{"compound": "triclinic tungsten(VI) oxide", "method": "r2SCAN meta-GGA", "electron mass (at 8° from a) [m_e]": 0.31, "electron mass (at 8° from the normal to the ac plane) [m_e]": 0.38}
{"compound": "SrCaZnAsP", "space_group": "Cmc21", "method": "r2SCAN meta-GGA", "electron mass (along a) [m_e]": 0.17, "electron mass (along c) [m_e]": 0.72, "electron mass (along b) [m_e]": 1.1}
{"compound": "KH3PO3F", "space_group": "P21/c", "method": "r2SCAN meta-GGA", "electron mass (at 18° from the normal to the ab plane) [m_e]": 1.0, "electron mass (along b) [m_e]": 4.9, "electron mass (at 18° from a) [m_e]": 5.3}
{"compound": "GdLuS₃", "space_group": "Cmcm", "method": "r2SCAN meta-GGA", "electron mass (along a) [m_e]": 0.39, "electron mass (along c) [m_e]": 0.68, "electron mass (along b) [m_e]": 0.83}
{"compound": "C₃₂H₃₄N₄O₂", "space_group": "P1̄", "method": "r²SCAN+rVV10", "electron mass (at 5° from a) [m_e]": 5.4}
{"compound": "CoMn₂O₆", "space_group": "C2/m", "method": "r²SCAN+U+rVV10", "electron mass (along b) [m_e]": 0.71, "electron mass (at 2° from a) [m_e]": 1.2, "electron mass (at 2° from the normal to the ab plane) [m_e]": 2.4}
{"compound": "rubidium hexafluorobromate(V)", "space_group": "R3̄", "method": "r2SCAN meta-GGA", "electron mass (in the ab plane) [m_e]": 9.0, "electron mass (along c) [m_e]": 6.1}
{"compound": "Ba₅Eu₈O₂₁Zn₄", "space_group": "I4/m", "method": "r2SCAN meta-GGA", "electron mass (in the ab plane) [m_e]": 18, "electron mass (along c) [m_e]": 43}